Ruthenium in an interstitial position (Ru_{i}) in Si (charge 0, spin 1, about Td symmetry, nucleus: Si with 4 Si at 2.33 to 2.35 Å, 4.79 Å from the atom with the most spin, mean of 4 alike) was studied in PBEsol on HSE06 geometries (remark: the isotropic part lacks core polarization), where its isotropic ²⁹Si hyperfine parameter A_iso equals 3.55 MHz and its ²⁹Si dipolar hyperfine coupling T (A∥ = a_iso + 2T) equals 0.09 MHz.
The reaction MoOCl4 → MoOCl3* + Cl* at a full inhibitor layer of acetylacetone (enol) (bound by Hacac → C5H7O2* + ½ H2; 2.7 per nm²), less one molecule per cell, on clean tungsten (110) surface (1.48 nm² of surface per supercell) was studied in optB88-vdW//r2SCAN+rVV10 (remark: not checked against measurements), where its transition-state energy relative to the separated reactants equals -4.43 eV and its surface reaction barrier starting from the adsorbed state equals 1.00 eV.